Computed values

| formula | system | method | remark | result |
|---|---|---|---|---|
| amorphous GaZnO_x (Ga/Zn = 2/1) | Ga atom (bonded to 4 O; 2.62 Å from the defect) at interstitial H (charge +1; as a hydroxyl; nearest metals Ga at 2.4 Å, Zn at 2.4 Å, Ga at 2.6 Å, Ga at 3.1 Å and Ga at 3.3 Å) | LAK on r²SCAN geometries | such values missed their lab check; a learned potential made the glass | ⁷¹Ga quadrupolar coupling constant C_Q -13.0 MHz |
| amorphous indium gallium zinc oxide with an atomic ratio of In:Ga:Zn = 1:4:1 | Ga atom (neighbours O at 1.90, 1.90, 1.90 and 2.14 Å; H at 1.68 Å; nearest metal Zn at 2.85 Å; 1.68 Å from the defect) at interstitial H (charge -1; as H on metal; nearest metals Ga at 1.7 Å, Zn at 1.9 Å, Zn at 2.6 Å, Ga at 3.1 Å and Ga at 3.3 Å) | r2SCAN | such values missed their lab check; a learned potential made the glass; usually not the lowest form at this charge | ⁷¹Ga quadrupolar coupling constant C_Q 18.1 MHz; asymmetry η$_Q$ of the quadrupole coupling tensor 0.80 |
| amorphous InGaO_x (In/Ga = 1/2) | Ga atom (bonded to 5 O; 2.62 Å from the defect) at interstitial H (charge +1; as a hydroxyl; nearest metals Ga at 2.4 Å, Ga at 2.5 Å, In at 2.5 Å, Ga at 2.6 Å and In at 2.8 Å) | HSE06 on r²SCAN geometries | such values missed their lab check; a learned potential made the glass | ⁷¹Ga quadrupolar coupling constant C_Q -8.7 MHz |
| amorphous InGaO_x (In/Ga = 1/5) | Ga atom (bonded to 4 O; 3.73 Å from the defect) at an O vacancy holding two H (charge +2; as one H on metal and a hydroxyl; the missing O was bonded to 1 In and 2 Ga; nearest metals Ga at 1.8 Å, Ga at 1.9 Å, In at 2.5 Å, Ga at 3.2 Å and Ga at 3.6 Å) | r2SCAN | such values missed their lab check; a learned potential made the glass | ⁷¹Ga quadrupolar coupling constant C_Q 24.7 MHz; asymmetry η$_Q$ of the quadrupole coupling tensor 0.23 |
| amorphous GaZnO_x (Ga/Zn = 5/1) | Ga atom (bonded to 5 O at 1.85 to 2.05 Å), defect-free, quenched sample 8 | LAK on r²SCAN geometries | such values missed their lab check; a learned potential made the glass | ⁷¹Ga quadrupolar coupling constant C_Q 4.7 MHz |
| amorphous In-Ga-Zn oxide (In:Ga:Zn = 2:3:1) | Ga atom (bonded to 4 O; 3.66 Å from the defect) at an O vacancy with one H 2.1 Å away (charge -1; as H on metal; the missing O was bonded to 1 In and 2 Ga; the metals nearest to the vacant site are Ga at 1.6 Å, Ga at 1.6 Å, In at 2.3 Å, Ga at 3.5 Å and Ga at 3.8 Å) | r2SCAN | such values missed their lab check; a learned potential made the glass; metals trap two of the electrons, and in HSE06 such forms are almost never as stable as charge +1 | ⁷¹Ga quadrupolar coupling constant C_Q 16.3 MHz; asymmetry η$_Q$ of the quadrupole coupling tensor 0.47 |